Calculated properties

[DFT-PBE] tetragonal molybdenum tungsten nitride MoW2N3 (I4/mmm, tetragonal), at 4 GPa: density of states within about 0.2 eV of the Fermi level = 0.308 states/eV per atom